First-principles data

Formula, System, Functional, Remark, "Core-level Al 2p3/2 binding energy (from the vacuum level of the adsorbate-free surface, calibrated to one measured line) [eV]"
clean (0001)-oriented α-Al2O3 surface, "surface Al atom (bonded to 5 O; 1.5 Å below the adsorbate-free surface's top heavy atom; one of 2 alike) beside the adsorbed product of the step HfCl3* → HfCl2* + Cl* (earlier: HfCl4 dissociates at its bond to Cl), θ = 0.73 nm⁻²", r2SCAN ΔSCF on r2SCAN+rVV10 geometries, "its lab check passed, but had no case like this; its calibration, in a metal, may not carry over; the product may have lower forms", 78.89